First-principles data

## Zr3NbN4 (Cmmm), neutral N vacancy (next to 1 Nb and 5 Zr), 32-atom cell
GGA-PBEsol results
mean radial displacement of the defect's first coordination shell (positive outward): 0.052 Å
displacement d_max of the most displaced host atom: 0.079 Å

## WMoS4 (No. 160), neutral S-on-W antisite, 24 atoms per supercell
PBE+D3(BJ) results
mean radial displacement of the defect's first coordination shell (positive outward): 0.036 Å
displacement d_max of the most displaced host atom: 0.147 Å

## cubic BaMoO3, neutral O monovacancy, 40 atoms per supercell
r²SCAN results
remark: doubtful: the cell's symmetry or starting geometry may have kept it from a lower structure
mean radial displacement of the defect's first coordination shell (positive outward): 0.020 Å
displacement d_max of the most displaced host atom: 0.033 Å

## ThRh3 (Pm-3m), neutral Th-on-Rh antisite, 32-atom cell
r²SCAN results
mean radial displacement of the defect's first coordination shell (positive outward): 0.068 Å
displacement d_max of the most displaced host atom: 0.215 Å

## SrMgSe2 (No. 166), neutral Mg monovacancy, -1.5% biaxial strain in the (0001) plane (cubic {111}), 28-atom supercell
GGA-PBEsol results
mean radial displacement of the defect's first coordination shell (positive outward): 0.133 Å
displacement d_max of the most displaced host atom: 0.150 Å

## Hf2Zr3N5 (No. 12), neutral N monovacancy (next to 6 Hf), 30 atoms per supercell
GGA-PBE results
mean radial displacement of the defect's first coordination shell (positive outward): 0.045 Å
displacement d_max of the most displaced host atom: 0.053 Å

## Si2GeSn (No. 156), neutral Si-on-Sn antisite, 36 atoms per supercell
r²SCAN results
mean radial displacement of the defect's first coordination shell (positive outward): -0.173 Å
displacement d_max of the most displaced host atom: 0.178 Å

## InAlPSb (P3m1), neutral Sb-on-Al antisite, 36-atom cell
GGA-PBEsol results
mean radial displacement of the defect's first coordination shell (positive outward): 0.251 Å
displacement d_max of the most displaced host atom: 0.255 Å

## GeSb2Se4 (No. 166), neutral Ge monovacancy, 28 atoms per supercell
GGA-PBEsol results
mean radial displacement of the defect's first coordination shell (positive outward): -0.064 Å
displacement d_max of the most displaced host atom: 0.629 Å

## tin(IV) nitride (Sn3N4) (No. 159), neutral N monovacancy (site 1 of 4), 28 atoms per supercell
GGA-PBEsol results
mean radial displacement of the defect's first coordination shell (positive outward): -0.095 Å
displacement d_max of the most displaced host atom: 0.165 Å

## MgZnO2 (No. 115), neutral O monovacancy, 32 atoms per supercell
GGA-PBEsol results
mean radial displacement of the defect's first coordination shell (positive outward): -0.101 Å
displacement d_max of the most displaced host atom: 0.245 Å

## GeSn3O8 (P2/m), neutral Sn-on-Ge antisite, 48-atom cell
GGA-PBEsol results
mean radial displacement of the defect's first coordination shell (positive outward): 0.120 Å
displacement d_max of the most displaced host atom: 0.126 Å